Computed values

| formula | space group | case | functional | remark | result |
|---|---|---|---|---|---|
| InCu2Pt | #119 | - | LDA | - | density of states within about 0.2 eV of the Fermi level 0.317 states/eV per atom; mean Fermi velocity 8.628 10⁵ m/s |
| RuIr2CuAl4 | P4mm | - | HISS | - | density of states within about 0.2 eV of the Fermi level 0.155 states/eV per atom |
| SnZnTi2 | #123 | using the Ti2ZnAl cell parameters | rMS-RPBEl | - | density of states within about 0.2 eV of the Fermi level 0.800 states/eV per atom; mean Fermi velocity 3.225 10⁵ m/s |
| AgMg2BaGe | #107 | - | HSE06 | - | density of states within about 0.2 eV of the Fermi level 0.376 states/eV per atom |
| MoHfS3Te | #156 | +1.6% (0001) biaxial strain | r²SCAN | - | density of states within about 0.2 eV of the Fermi level 0.324 states/eV per atom |
| CrIrTe | Cmcm | +2.4% shear strain between [010] and [001] | HSE06+D3(BJ) | - | density of states within about 0.2 eV of the Fermi level 0.226 states/eV per atom; energy relative to the unstrained cell 1.925 meV/atom; shear stress 1.430 GPa |
| Zn3Cu | I4/mmm | on the lattice of Au3Cu | HSE06 | - | density of states within about 0.2 eV of the Fermi level 0.298 states/eV per atom; mean Fermi velocity 12.39 10⁵ m/s |
| ordered Mo0.75W0.25 | #223 | using the Ta3W cell parameters | TM | doubtful | density of states within about 0.2 eV of the Fermi level 0.519 states/eV per atom |
| La2AlTe | Cmcm | - | LDA | - | density of states within about 0.2 eV of the Fermi level 0.873 states/eV per atom |
| Zr4AgGa | I422 | - | LDA | - | density of states within about 0.2 eV of the Fermi level 1.153 states/eV per atom |
| SnPd5 | #12 | -1.5% (010) biaxial strain | AM05 | - | density of states within about 0.2 eV of the Fermi level 0.681 states/eV per atom |
| ZnMgLa2N | #123 | at 3 gigapascals | GGA-PBEsol | - | density of states within about 0.2 eV of the Fermi level 0.695 states/eV per atom |